First-principles data

C7H4Br2O in P21/m; HSE06+D3(BJ); formation energy -0.05 eV per atom
Au₂SbSe in R3̄m; HSE; formation energy 0.04 eV per atom
BST50 in Cm; MACE-MPA-0 (machine-learned potential); formation energy -3.26 eV per atom
CuNiSn₈ in C222; GGA-PBEsol; formation energy -0.09 eV per atom
La₃Au₃Bi₄ in I4̄3d; r²SCAN; formation energy -0.95 eV per atom
BaTlO₃ in Pm3̄m; r²SCAN; formation energy -1.52 eV per atom
Rh7Cd in Fm-3m; WC; formation energy 0.04 eV per atom
Au₇Ni₃ in C2/m; MACE-MPA-0 (machine-learned potential); formation energy 0.10 eV per atom
Sb₂STe₂ in Cm; r2SCAN+D3(BJ); formation energy -0.15 eV per atom
Hf2Nb2CN in P3m1; HSE (remark: doubtful: it includes the strain energy of another functional's geometry); formation energy -0.93 eV per atom
Cu3Ag in I4/mmm; GGA-PBEsol; formation energy 0.08 eV per atom
Ti2Nb2C3 in C2/m; GGA-PBEsol; formation energy -0.79 eV per atom